Simulation summary

Compound & System & Method & Remark & C_Q(¹⁷O) [MHz] & η$_Q$ \\
\hline
InGaZnO$_4$ (amorphous) & O atom (bonded to 2 In, 1 Ga and 1 Zn; to 2 In and 1 Zn without the defect; 3.42 Å from the defect) at interstitial H (charge -1; as a hydroxyl; nearest metals Ga at 2.5 Å, Zn at 2.7 Å, In at 3.0 Å, In at 3.2 Å and Zn at 3.6 Å) & r2SCAN & such values missed their lab check; a learned potential made the glass; metals trap two of the electrons, and in HSE06 such forms are almost never as stable as charge +1; includes a lasting rearrangement of the glass & 1.98 & 0.77 \\